With r²SCAN+U shifted to the HSE06 gap, we obtain for Mg14CoFeO16 (P4/mmm) a long-wavelength index of refraction of 1.75, an optical permittivity ε_opt of 3.05, a n at 589 nm of 1.77, a Δn(λ → ∞) of 0.015, an optical birefringence at 589 nm of 0.018 and an Abbe coefficient of 53. Calculations on WTe2 (P-6m2) with r²SCAN shifted to the HSE06 gap with spin–orbit coupling yield a long-wavelength index of refraction of 3.76, an optical permittivity ε_opt of 14.1, a n at 589 nm of 4.25, a Δn(λ → ∞) of 0.849, an optical birefringence at 589 nm of 0.774 and a threshold energy for direct absorption of 1 per micrometer of 1.09 eV.